First-principles data

When NbC [P6_3mc] (at a pressure of 10 GPa) is calculated with GGA-PBEsol, the computed E_g is 0.00 eV. In the lab, NbC (phase not stated) at ambient pressure shows a band gap of 0 eV (a metal, no gap). When SiO2 [C2] is calculated with GGA-PBEsol, the computed E_g is 5.70 eV. When SiO2 (phase not stated) is measured, the band gap is 8.8 eV.